DFT results

1. Zn$_{17}$Lu$_{2}$ (space group No. 166), r2SCAN structure: r²SCAN+SOC product of bulk resistivity and electron mean free path for current along a, with constant mean free path 19.5 ×10⁻¹⁶ Ω m², ρ₀λ product along c (constant mean free path approximation) 18.4 ×10⁻¹⁶ Ω m², resistivity times electron mean free path (same λ for all states, from the directional mean of the conductivity) 19.1 ×10⁻¹⁶ Ω m²
2. fluorite-type Sn$_{2}$Pt, r2SCAN structure: PBEsol ρ₀λ product (constant mean free path approximation) 13.9 ×10⁻¹⁶ Ω m²
3. IrNbSi (space group No. 62), r2SCAN structure, axes b < a < c: r2SCAN product of bulk resistivity and electron mean free path for current along a, with constant mean free path 50.1 ×10⁻¹⁶ Ω m², ρ₀λ product along b (constant mean free path approximation) 37.3 ×10⁻¹⁶ Ω m², ρ₀λ product along c (constant mean free path approximation) 57.9 ×10⁻¹⁶ Ω m², resistivity times electron mean free path (same λ for all states, from the directional mean of the conductivity) 46.8 ×10⁻¹⁶ Ω m²
4. ScAg2 (space group I4/mmm), r2SCAN structure: LAK product of bulk resistivity and electron mean free path for current along a, with constant mean free path 16.1 ×10⁻¹⁶ Ω m², ρ₀λ product along c (constant mean free path approximation) 17.3 ×10⁻¹⁶ Ω m², resistivity times electron mean free path (same λ for all states, from the directional mean of the conductivity) 16.5 ×10⁻¹⁶ Ω m²
5. MoAl$_{5}$ (space group No. 167): r²SCAN+SOC (remark: not checked against measurements) product of bulk resistivity and electron mean free path for current along a, with constant mean free path 22.4 ×10⁻¹⁶ Ω m², ρ₀λ product along c (constant mean free path approximation) 19.8 ×10⁻¹⁶ Ω m², directionally averaged resistivity–mean free path product, constant-λ approximation 21.4 ×10⁻¹⁶ Ω m²
6. PbAu$_{2}$P$_{2}$ (space group No. 63), r2SCAN structure, axes a < c < b: LAK product of bulk resistivity and electron mean free path for current along a, with constant mean free path 12.8 ×10⁻¹⁶ Ω m², ρ₀λ product along b (constant mean free path approximation) 19.0 ×10⁻¹⁶ Ω m², ρ₀λ product along c (constant mean free path approximation) 16.6 ×10⁻¹⁶ Ω m², resistivity times electron mean free path (same λ for all states, from the directional mean of the conductivity) 15.7 ×10⁻¹⁶ Ω m²
7. HfIr3B4 (space group P63/m), r2SCAN structure: r²SCAN+SOC product of bulk resistivity and electron mean free path for current along a, with constant mean free path 32.9 ×10⁻¹⁶ Ω m², ρ₀λ product along c (constant mean free path approximation) 12.5 ×10⁻¹⁶ Ω m², resistivity times electron mean free path (same λ for all states, from the directional mean of the conductivity) 21.3 ×10⁻¹⁶ Ω m²
8. Heusler Ni2HfAl (space group Fm-3m): HSE06 (remark: not checked against measurements; this method has a lower state, which isn't used) ρ₀λ product (constant mean free path approximation) 10.0 ×10⁻¹⁶ Ω m²
9. ε-Cu3Sn (space group Pmmn), with the a axis shorter than b: RPBE (remark: not checked against measurements) product of bulk resistivity and electron mean free path for current along a, with constant mean free path 10.0 ×10⁻¹⁶ Ω m², ρ₀λ product along b (constant mean free path approximation) 10.3 ×10⁻¹⁶ Ω m², ρ₀λ product along c (constant mean free path approximation) 11.0 ×10⁻¹⁶ Ω m², directionally averaged resistivity–mean free path product, constant-λ approximation 10.4 ×10⁻¹⁶ Ω m²
10. Re$_{2}$C (space group No. 194): HSE06 (remark: not checked against measurements) product of bulk resistivity and electron mean free path for current along a, with constant mean free path 16.4 ×10⁻¹⁶ Ω m², ρ₀λ product along c (constant mean free path approximation) 6.84 ×10⁻¹⁶ Ω m², directionally averaged resistivity–mean free path product, constant-λ approximation 11.2 ×10⁻¹⁶ Ω m²
11. CrB-type NbB (space group Cmcm): r2SCAN (remark: not checked against measurements) product of bulk resistivity and electron mean free path for current along a, with constant mean free path 19.0 ×10⁻¹⁶ Ω m², ρ₀λ product along b (constant mean free path approximation) 12.9 ×10⁻¹⁶ Ω m², ρ₀λ product along c (constant mean free path approximation) 12.6 ×10⁻¹⁶ Ω m², directionally averaged resistivity–mean free path product, constant-λ approximation 14.3 ×10⁻¹⁶ Ω m²
12. CoSn-type InNi: r²SCAN+SOC (remark: not checked against measurements) product of bulk resistivity and electron mean free path for current along a, with constant mean free path 33.4 ×10⁻¹⁶ Ω m², ρ₀λ product along c (constant mean free path approximation) 6.09 ×10⁻¹⁶ Ω m², directionally averaged resistivity–mean free path product, constant-λ approximation 13.4 ×10⁻¹⁶ Ω m²
13. beta-NiZrH (space group No. 63), r2SCAN structure, axes a < c < b: r2SCAN product of bulk resistivity and electron mean free path for current along a, with constant mean free path 7.16 ×10⁻¹⁶ Ω m², ρ₀λ product along b (constant mean free path approximation) 31.5 ×10⁻¹⁶ Ω m², ρ₀λ product along c (constant mean free path approximation) 8.99 ×10⁻¹⁶ Ω m², resistivity times electron mean free path (same λ for all states, from the directional mean of the conductivity) 10.6 ×10⁻¹⁶ Ω m²
14. Ir$_{5}$Sc$_{2}$SiB$_{2}$ (space group No. 127), r2SCAN structure: PBEsol product of bulk resistivity and electron mean free path for current along a, with constant mean free path 61.8 ×10⁻¹⁶ Ω m², ρ₀λ product along c (constant mean free path approximation) 9.93 ×10⁻¹⁶ Ω m², resistivity times electron mean free path (same λ for all states, from the directional mean of the conductivity) 22.5 ×10⁻¹⁶ Ω m²
15. Cr3Si-type AlNb$_{3}$: RPBE (remark: not checked against measurements; the phonons aren't converged; the lattice has imaginary phonons at 295 K in one or more functionals) ρ₀λ product (constant mean free path approximation) 7.57 ×10⁻¹⁶ Ω m²
16. CuHf$_{2}$Sb$_{3}$ (space group No. 115), r2SCAN structure: PBEsol product of bulk resistivity and electron mean free path for current along a, with constant mean free path 14.2 ×10⁻¹⁶ Ω m², ρ₀λ product along c (constant mean free path approximation) 32.1 ×10⁻¹⁶ Ω m², resistivity times electron mean free path (same λ for all states, from the directional mean of the conductivity) 17.5 ×10⁻¹⁶ Ω m²